Computed values

MnCu₁₄Al in P4/mmm, No. 123; HSE06; computed electronic band gap 0.00 eV
ScHI2 in R3m; HSE06+D3; computed electronic band gap 2.92 eV
BaCuSeO₆ in P312, No. 149; PBEsol+SOC; computed electronic band gap 0.00 eV
W3MoO12 in I4mm; PBEsol; computed electronic band gap 0.31 eV
InGaAl5P7 in R3m, +2% biaxial strain in the (0001) plane; revPBE0; computed electronic band gap 2.75 eV
V₄Co₄Zn₃Cu in I4mm, No. 107; r2SCAN; computed electronic band gap 0.00 eV
LuSc₃C₃ in Cc, No. 9; r2SCAN; computed electronic band gap 0.61 eV
Ba₂AuN in Cmcm, No. 63, (001) plane strained biaxially by -1%; PBEsol; computed electronic band gap 0.00 eV
Sn₃Si₂C₃ in Fmm2, No. 42, constrained to the Ge₃Si₂C₃ lattice; r2SCAN; computed electronic band gap 0.00 eV
CaPdAuGa2 in I-4m2, at 2.5 GPa; BLYP; computed electronic band gap 0.00 eV
CdGaAsSe in R3m, No. 160, constrained to the CdGaSbSe lattice; vdW-DF2; computed electronic band gap 0.00 eV
In₂MnZnF₆ in Fm-3m, No. 225, ε_[110] = -1%, uniaxial; HSE06; computed electronic band gap 3.66 eV
Co₃Ni₂Cu₂ in R3m, No. 160, external pressure of 9 GPa; LDA; computed electronic band gap 0.00 eV
orthorhombic tridymite (SiO2) in C2221, +5.4% shear strain between [001] and [100]; HSE06; computed electronic band gap 7.36 eV [experiment: unstrained SiO2 (amorphous, fused silica): band gap = 9.0 eV (298 K)]
D1a WNi₄; vdW-DF3-opt2; computed electronic band gap 0.00 eV
inverse perovskite Sr₃GeO in Pnma, No. 62, ε_[010] = -2.4%, uniaxial; evGW0@r2SCAN (remark: doubtful: the k-mesh, or the interpolation on it, may be too coarse); computed electronic band gap 0.71 eV
Ba₄Mg₃Zn in P4/mmm, No. 123, (001) plane strained biaxially by +1.2%; HSE06; computed electronic band gap 0.00 eV
Ba₂FeCu₃Ga₁₀ in Cm, No. 8, external pressure of 10 GPa; HSE06; computed electronic band gap 0.00 eV
Ca₂MgPt₄Al₃ in P-4m2, No. 115; HSE06; computed electronic band gap 0.00 eV
NiCuAl in Imma, No. 74, external pressure of 3 GPa; r2SCAN; computed electronic band gap 0.00 eV
CsSnBiBr₆ in P312, No. 149; HSE06; computed electronic band gap 3.30 eV
Ga₇AlS₈ in P3m1, No. 156, (0001) plane strained biaxially by +1%; r2SCAN+D3(BJ); computed electronic band gap 1.64 eV
ZrTiFe₂Ir₂Al₂ in P-4m2, No. 115; HSE12; computed electronic band gap 2.11 eV
VPd3 in Pm-3m, -1% biaxial strain in the (001) plane; AM05; computed electronic band gap 0.00 eV